1. amorphous SiO2 with 4.1 OH per nm², reaction [C5H15N2Si]* + Ru(tmm)(CO)3 → [C5H15N2Si]Ru(tmm)(CO)2* + CO (Ru(tmm)(CO)3 = tricarbonyl(trimethylenemethane)ruthenium) at a full inhibitor layer of tris(dimethylamino)(methyl)silane (bound by SiMe(NMe2)3 + H* → SiC5H15N2* + C2H7N; 1.4 per nm²), 1.45 nm² cell, gas at 10 Pa: transition-state theory on ωB97M-V//r2SCAN+rVV10 (remark: not checked against measurements; an unconfirmed saddle; one patch of a glass that a learned potential made; the slab has a lower form; with estimated vibrations) log10 of the rate constant of the reaction from the adsorbed state in s⁻¹ (250 °C) -6.2
2. tetragonal (P42/nmc) Hf0.5Zr0.5O2 with Si on 6.25% of the cation sites, clamped to the polar phase's (111) plane at +1% biaxial strain, in its own lowest orientation, one quasi-random Hf15Zr15Si2O64 cell: r2SCAN+rVV10 (remark: not checked against measurements; the tetragonal cell is distorted, and is tetragonal only on average) shortest edge of the pseudocubic cell 5.032 Å, middle edge of the pseudocubic cell 5.112 Å, longest edge of the pseudocubic cell 5.204 Å
3. tetragonal barium titanium oxide, lanthanum substitutional on barium (LaBa): DD-RSH-CAM (remark: the perfect host is probably unstable at 0 K; this method missed its lab check on levels) zero phonon line (hole capture at charge 0) 3.66 eV, relaxation energy (hole capture at charge 0) 1.10 eV, mean phonon energy (hole capture at charge 0) 84 meV, lower bound on the Huang Rhys factor (hole capture at charge 0) 13.1, classical barrier to nonradiative capture (hole capture at charge 0) 1.48 eV, emission peak if radiative (hole capture at charge 0) 2.56 eV
4. AlMe2Cl adsorbed on bare Cu2O(111), coverage 0.81 per nm², intact: RPBE-D3//r2SCAN+rVV10 (remark: not checked against measurements; the surface is metastable, as it has a lower form; at best metastable, as a reacted form is lower in r2SCAN+rVV10) adsorption energy (against half a free [AlMe2Cl]2 molecule) -1.93 eV
5. Sc-doped wurtzite AlN with Sc on 25% of cation sites, (0001) film, +1% biaxial strain, Al36Sc12N48 SQS cell, homogeneous polarization switching via the h-BN-like structure: r2SCAN+rVV10 (remark: not checked against measurements) switching barrier 215.5 meV per formula unit, energy of the reversed state relative to the start, with the dopants left in place 3.9 meV per formula unit
6. gas-phase dissociative ionization e⁻ + Si(CH2Ph)Cl3 → Si(CH2Ph)Cl2 + Cl⁺ + 2 e⁻: r2SCAN-D4//ωB97X-D3(BJ) (remark: not checked against measurements) thermochemical threshold energy at 0 K 17.68 eV
7. amorphous phase of In-Ga-Zn-O with 10:1:1 cation stoichiometry, O atom (bonded to 3 In and 1 Zn; 3.50 Å from the defect) at interstitial H (charge -1; as a hydroxyl; nearest metals In at 2.6 Å, In at 2.6 Å, In at 2.6 Å, In at 2.7 Å and In at 3.4 Å): DFT-r2SCAN (remark: not checked against measurements; a learned potential made the glass; it may ionize in a larger cell; metals trap two of the electrons, and in HSE06 such forms are almost never as stable as charge +1; without the cell's charged background, about 0.2 eV higher per unit of positive charge; with the core hole its sign may differ) initial-state O 1s binding-energy shift (relative to its element's mean in the defect-free film) -0.17 eV, initial-state O 1s binding-energy shift (relative to the same atom without the defect) -0.04 eV
8. gas-phase dissociation MoMe2 → MoMe + CH3: B2GP-PLYP-D3(BJ)//ωB97X-D3(BJ) (remark: not checked against measurements) bond dissociation energy at 0 K 2.32 eV
9. fragmentation of adsorbed Al(CH3)Cl into AlCl and CH3 adspecies on Al-terminated RuAl(100): optB88-vdW//rev-vdW-DF2 (remark: the same calculation in rev-vdW-DF2 missed its lab check) activation barrier from the adsorbed reactant 0.62 eV
10. amorphous phase of In-Ga-Zn-O with 2:1:1 cation stoichiometry, In atom (bonded to 4 O; 3.50 Å from the defect) at interstitial H (charge -1; as H on metal; nearest metals In at 1.9 Å, In at 1.9 Å, In at 2.9 Å, Zn at 3.3 Å and Ga at 3.4 Å): DFT-r2SCAN (remark: not checked against measurements; a learned potential made the glass; usually not the lowest form at this charge; without the cell's charged background, about 0.2 eV higher per unit of positive charge; with the core hole its sign may differ) initial-state In 1s binding-energy shift (relative to its element's mean in the defect-free film) 0.27 eV, initial-state In 1s binding-energy shift (relative to the same atom without the defect) 0.06 eV
11. O2 adsorbed on Si-terminated MnP-type RhSi(011) (axes b < a < c): RPBE//rev-vdW-DF2 (remark: the same calculation in rev-vdW-DF2 missed its lab check) adsorption energy (negative if bound) -1.65 eV, formation energy (against H2O(g) and H2(g)) 3.07 eV
12. gas-phase dissociative attachment (e + AsH2(SH) → SH + AsH2⁻): r2SCAN-D4//ωB97X-D3(BJ) (remark: not checked against measurements) thermochemical threshold energy at 0 K 1.34 eV
13. gaseous Sc(MeCp)2, name: bis(methylcyclopentadienyl)scandium: r2SCAN-D4//ωB97X-D3(BJ) (remark: not checked against measurements) vertical ionization energy 5.08 eV, adiabatic ionization energy 4.98 eV
14. monoclinic ZrO2 [P21/c], N on O's site next to Nb on Zr's site, charge 0, at a 4-fold site of O, C1 symmetry, atom: the defect's N, with 1 Nb, 3 Zr and 4 O as neighbours: PBEsol at r2SCAN's lattice single-atom (Einstein) wavenumber (stiffest axis, with all other atoms held) 661 cm-1
15. metallic rhodium (Rh), V_{Rh}-mediated Re_{Rh} diffusion, path: the lowest for long-range travel: DFT-r2SCAN migration barrier 2.58 eV
16. S interstitial within a freestanding 1T-PtS2 monolayer: DFT-HSE06 (remark: depends on the cell's size; the same atoms are lower as another defect; not checked against measurements) binding energy of the free neutral atom to the sheet (positive if bound) -1.15 eV
17. gas-phase reaction Sr(NEt2)2 → Sr(NEt2) + NEt2: a collision-limit estimate on CCSD(T)//PBE0-D3(BJ) (remark: not checked against measurements) log10 of an upper bound on the high-pressure rate constant in s⁻¹ (200 °C) -11.3, log10 of an upper bound on the high-pressure rate constant in s⁻¹ (300 °C) -6.0, log10 of an upper bound on the high-pressure rate constant in s⁻¹ (400 °C) -2.3
18. amorphous Al2O3 with 7.2 OH groups/nm², Ga atom (bonded to 3 C, and to O of the surface) of intact adsorbed GaEt3, θ = 0.90 nm⁻²: PBEsol ΔSCF on r2SCAN+rVV10 geometries (remark: its lab check passed, but had no case like this; one small patch, and a learned potential made the glass; the surface is metastable, as it has a lower form; its calibration, in a metal, may not carry over) core-level Ga 2p3/2 binding energy (from the vacuum level of the adsorbate-free surface, calibrated to one measured line) 1120.86 eV
19. gas-phase reaction BH2Br → BH2 + Br: r2SCAN-D4//PBE0-D3(BJ) (remark: not checked against measurements) reaction enthalpy at 298 K 437.9 kJ/mol
20. antiperovskite Y3TlC, r2SCAN-optimized geometry: DFT-PBEsol (remark: its Fermi surface is small, so slight doping could change this greatly) ballistic conductance per area (across the (001) plane) 0.0218 ×10¹⁵ S/m², ballistic conductance per area (across the (110) plane) 0.0200 ×10¹⁵ S/m², ballistic conductance per area (across the (111) plane) 0.0200 ×10¹⁵ S/m²
21. fluorinated wurtzite ZnO(0001), with 5.6 bridging F per nm², surface F atom (bonded to 3 Zn; level with the surface's top heavy atom; one of 6 alike): PBEsol ΔSCF on r2SCAN+rVV10 geometries (remark: its lab check passed, but had no case like this; the slab has an unscreened polarization field) core-level F 1s binding energy (from the vacuum level, calibrated to one measured line) 689.44 eV
22. electron-impact cracking of CH2FCHF2 gas to CH2FCF2⁺ + H + 2e⁻, parent molecule: 1,1,2-trifluoroethane: ωB97M-V//ωB97X-D3(BJ) thermochemical threshold energy at 0 K 12.48 eV
23. CHC adsorbed on Ru(0001) already carrying 11.8 F adatoms per square nanometre, in-plane cell area 1.02 nm²: RPBE//rev-vdW-DF2 (remark: the same calculation in rev-vdW-DF2 missed its lab check on clean surfaces) formation energy (against CH4(g) and H2(g)) 4.80 eV, change in adsorption energy from the clean surface (positive if weaker) 2.22 eV
24. lone manganese adatom on the bare (-111) facet of monoclinic-phase HfO2, adsorbed without reacting with the surface: r2SCAN+rVV10 (remark: this method missed its lab check; rests on an intact structure that is metastable against reacting with the surface) binding energy against the free atom (positive if bound) 1.52 eV
25. isolated slab with 4 metal-atom layers built from bulk P21/c Hf0.5Zr0.5O2 in the (001) orientation, Hf and Zr ordered on alternate planes, bare slab with its in-plane cell relaxed, areas taken before relaxation: r2SCAN+rVV10 (remark: not checked against measurements; the film left that phase as it relaxed, and what it became depends on the search) lower principal in-plane strain from the bulk's lattice (positive if tensile) -8.39 %, higher principal in-plane strain from the bulk's lattice (positive if tensile) 6.52 %, energy gained by relaxing the in-plane lattice 242.6 meV per cation
26. low-density non-crystalline InGaZnO4 (mass density 5.24 g/cm³), O atom (bonded to 1 In, 1 Ga and 1 Zn at 1.82 to 2.06 Å), quenched sample no. 5, free of defects: LAK on r2SCAN geometries (remark: such values missed their lab check; a learned potential made the glass) quadrupole coupling C_Q of ¹⁷O 4.34 MHz
27. calcium-doped ZnO, hexagonal BN-like polymorph with planarity enforced, 4.17% cation-site doping, fully relaxed, single Zn46Ca2O48 SQS: DFT-r2SCAN (remark: not checked against measurements) lattice constant a 3.439 Å, lattice constant c 4.485 Å
28. bare Mo(110) surface, reaction BuPO3H2 → C4H10O3P* + H* (by C-H scission; BuPO3H2 = butylphosphonic acid), A = 1.12 nm² per cell: r2SCAN+rVV10 (remark: not checked against measurements) reaction energy (from the separated reactants to the adsorbed products, with the surface annealed) -2.58 eV
29. indium gallium oxide (amorphous, 1 In per 2 Ga), Ga atom (bonded to 5 O at 1.80 to 2.34 Å), quenched sample no. 2, free of defects: r2SCAN with semicore states (remark: such values missed their lab check; a learned potential made the glass; the sign means little, as η is near 1) quadrupole coupling C_Q of ⁷¹Ga -25.4 MHz
30. clean Si0.75Ge0.25(001)-2×1, strained to the lattice of Si (−1.0%), reaction SiH4(g) → SiH3* + H* (dissociative adsorption) at the two atoms of one dimer (bare Si and bare Si), 2.36 nm² cell: transition-state theory on HSE06-D3(BJ)//r2SCAN+rVV10 (remark: r2SCAN+rVV10 missed its lab check on barriers; one random arrangement of the alloy) log10 of the rate of crossing the barrier in s⁻¹ (from the gas at 1 Torr, per free site, 400 °C) 3.7, log10 of the rate of crossing the barrier in s⁻¹ (from the gas at 1 Torr, per free site, 600 °C) 3.6, log10 of the rate of crossing the barrier in s⁻¹ (from the gas at 1 Torr, per free site, 800 °C) 3.5, log10 of the rate of crossing the barrier in s⁻¹ (from the gas at 1 Torr, per free site, 1000 °C) 3.5, log10 of the rate constant of crossing the barrier in s⁻¹ (from the adsorbed state, 400 °C) 9.2, log10 of the rate constant of crossing the barrier in s⁻¹ (from the adsorbed state, 600 °C) 9.8
31. the transition state of the gas-phase addition MoO2Br2 + H2 → MoH(O)(OH)Br2, singlet path: ωB97X-D3(BJ) H-H distance (breaking bond) 1.09 Å, H-H Mayer bond order (breaking bond) 0.32, Mo-H distance (forming bond) 1.82 Å, Mo-H Mayer bond order (forming bond) 0.61, H-O distance (forming bond) 1.24 Å, H-O Mayer bond order (forming bond) 0.40
32. ZrAl [Cmcm], Zr-rich by 0.2 at.%: RPBE + transition-state theory with r2SCAN vibrations (remark: the same calculation in r2SCAN missed its lab check on diffusion in compounds; a lower path may exist) Arrhenius activation energy at 300 °C of the net-transport (not tracer) diffusivity of whole formula units (along c) 2.33 eV, log10 of the net-transport (not tracer) diffusivity of whole formula units in cm²/s at 100 °C (along c) -34.7, log10 of the net-transport (not tracer) diffusivity of whole formula units in cm²/s at 300 °C (along c) -23.7, log10 of the net-transport (not tracer) diffusivity of whole formula units in cm²/s at 400 °C (along c) -20.7